DFT results

At the DFT (r2SCAN) level, Pt_i in CaF2 (space group Fm-3m, No. 225) (remark: the guest may have taken a host atom's site) shows a Bader charge of the Pt atom (defect charge +4) of 2.06 e and a Bader charge of the Pt atom (defect charge +3) of 1.65 e.